Calculated properties

Compound, Symmetry, Functional, Result
KSc2F7, "Cmmm, #65", r2SCAN+rVV10, magnetic moment 0.0 μB/atom
Mg2NiRh2Sn4, P-3m1, r2SCAN, density 7.17 g/cm³; cohesive energy 3.88 eV/atom; states at Fermi level 0.442 per eV per atom
Ca3Au, "Pnma, #62", PBE, density 3.98 g/cm³; energy above competing phases -1 meV/atom; cohesive energy 2.68 eV/atom; states at Fermi level 0.94 per eV per atom
zinc-blende GaP, -, r2SCAN+rVV10, magnetic moment 0.0 μB/atom